Simulation summary

CoNiBe2 in I4/mmm by phonons alone in r2SCAN, at 300 K → mean free path of electrons at 300 K in r2SCAN, with any correction for spin-orbit coupling 23.8 nm, phonon-limited resistivity at 300 K 3.72 μΩ cm
PbSi2O6 in P-31m by G0W0 with the Bethe-Salpeter equation (from r2SCAN) (remark: estimated for the indirect exciton, with the direct one at 3.24 eV) → calculated optical gap by G0W0 and the Bethe-Salpeter equation 3.04 eV
Zn4GeO6 in P3 by HSE06 hybrid DFT → formation energy -1.58 eV per atom
Be2Mn2Al3Rh5Se16 in P2 by r2SCAN meta-GGA → density 5.88 g/cm³, energy above competing phases 20 meV/atom, cohesive energy 4.06 eV/atom
YTc6Si2 in I4/mmm by r2SCAN+rVV10 → density 8.65 g/cm³, cohesive energy 6.37 eV/atom, states at Fermi level 0.644 per eV per atom
HgZn2Te3 in Cmc21, (110) surface by r2SCAN meta-GGA → surface energy 0.19 J/m²
V4BP3 in P63/mmc by r2SCAN meta-GGA → calculated band gap 0.00 eV
AgAlSe2 in Pna21 by r2SCAN+rVV10 → formation energy -0.71 eV per atom
B-Ta2O5 in C2/c by r2SCAN meta-GGA → lattice thermal conductivity along a at 300 K by the Boltzmann equation in r2SCAN 7.04 W/(m K), lattice thermal conductivity along b at 300 K by the Boltzmann equation in r2SCAN 9.80 W/(m K), lattice thermal conductivity along c at 300 K by the Boltzmann equation in r2SCAN 10.93 W/(m K), free path beyond which half of the heat is carried at 300 K by the Boltzmann equation in r2SCAN 44.9 nm, share of the heat-carrying phonons' scattering that is by four-phonon collisions at 300 K by the Boltzmann equation in r2SCAN 5.0 %, ratio of the lattice thermal conductivity to the linear expansion at 300 K in r2SCAN 2.79 MW/m; vs experimental value: Ta2O5 (phase not stated): thermal conductivity 0.12 W/(m K) (cross-plane, 0.5-2.0 um sputtered film on silicon), thermal conductivity 0.2 W/(m K) (thin film coating, photothermal displacement)
K2Cd17 in R-3m, wavelength: 633, thickness: 10 by PBEsol, from the optical spectrum → plasma energy of the free electrons 4.51 eV
La2ScCu3Sb4 in I-42d by r2SCAN meta-GGA → bulk modulus 75 GPa
La3Ti2Ge4N11 in P4bm by r2SCAN meta-GGA → volume 14.8 Å³ per atom
Ca4Al3CrSiBO14 in P1 by r2SCAN+U, with HSE06's ε∞ → highest vibration at Γ, with the longitudinal shift 1109 cm⁻¹
SrSnO2 in Pc by r2SCAN meta-GGA → volume 17.4 Å³ per atom
Mg2VO3 in Immm, temperature: 300, grain: 20 by r2SCAN+U (remark: without scattering by spins) → lattice thermal conductivity in its best direction at 300 K by the Boltzmann equation in r2SCAN+U 38.93 W/(m K), mean lattice thermal conductivity with one isotope of each element at 300 K by the Boltzmann equation in r2SCAN+U 36.72 W/(m K), lattice thermal conductivity along a at 300 K by the Boltzmann equation in r2SCAN+U 38.93 W/(m K), lattice thermal conductivity along b at 300 K by the Boltzmann equation in r2SCAN+U 30.96 W/(m K), lattice thermal conductivity along c at 300 K by the Boltzmann equation in r2SCAN+U 34.63 W/(m K)
ZrW2N4 in Pnnm by r2SCAN meta-GGA → bulk modulus 274 GPa
InSn in P4/mmm, (212) surface by r2SCAN+rVV10 → surface energy 0.37 J/m²
pyrite-type MnSe2 by r2SCAN meta-GGA → shear modulus 32 GPa, Young's modulus 82 GPa
MnFeNi2B3 in Pnma by r2SCAN meta-GGA → density 7.25 g/cm³, cohesive energy 5.39 eV/atom, states at Fermi level 0.44 per eV per atom
Ta5Se8 in P-3m1 by optB86b-vdW → density 9.42 g/cm³, energy above competing phases 144 meV/atom, states at Fermi level 0.62 per eV per atom
orthorhombic SiP2 in Pnma by r2SCAN+rVV10 → density 2.42 g/cm³, cohesive energy 4.12 eV/atom
YW4C4 in I4/m, (100) surface by r2SCAN meta-GGA → surface energy 2.30 J/m²
PbSnTe2 in R-3m by r2SCAN+rVV10 → calculated band gap 0.52 eV
Tl4BaS7 in Pmn21 by r2SCAN+rVV10 → calculated band gap 1.09 eV
TaZn2 in Fd-3m by r2SCAN+rVV10 → shear modulus 111 GPa, Young's modulus 275 GPa
TaCoSi in F-43m, temperature: 300, mass of: Co, mass: 28.0 by Boltzmann equation in r2SCAN, with Co's mass set to 28 → share of the lattice thermal conductivity that is tunnelling between modes at 300 K by the Boltzmann equation in r2SCAN, with one element's mass changed 0.07 %, share of the heat-carrying phonons' scattering that is by four-phonon collisions at 300 K by the Boltzmann equation in r2SCAN, with one element's mass changed 6.8 %, free path beyond which half of the heat is carried at 300 K by the Boltzmann equation in r2SCAN, with one element's mass changed 191.8 nm, lattice thermal conductivity along a at 300 K by the Boltzmann equation in r2SCAN, with one element's mass changed 63.25 W/(m K), lattice thermal conductivity along b at 300 K by the Boltzmann equation in r2SCAN, with one element's mass changed 63.25 W/(m K), lattice thermal conductivity along c at 300 K by the Boltzmann equation in r2SCAN, with one element's mass changed 63.25 W/(m K)
ZnTi6N4 in Cmcm by anisotropic Eliashberg theory in r2SCAN → superconducting temperature by anisotropic Eliashberg theory in r2SCAN 0.7 K
PbHfSiO5 in P-1 by r2SCAN meta-GGA → volume 13.3 Å³ per atom
KMg2BiSe in P2/m by r2SCAN+rVV10 → density 4.11 g/cm³, energy above competing phases 44 meV/atom, cohesive energy 2.88 eV/atom
Ni2TaBO6 in Pnma, temperature: 300 by Boltzmann equation in r2SCAN+U (remark: without scattering by spins) → mean lattice thermal conductivity in r2SCAN+U at 300 K 8.72 W/(m K), lattice thermal conductivity in its worst direction at 300 K by the Boltzmann equation in r2SCAN+U 7.87 W/(m K), ratio of the best direction's lattice thermal conductivity to the worst's at 300 K by the Boltzmann equation in r2SCAN+U 1.23
NaLiMgSiS4 in Pc, (10-1) surface by r2SCAN+rVV10 → surface energy 0.57 J/m²
GaSi2Se in P-3m1 by r2SCAN+rVV10 → density 3.80 g/cm³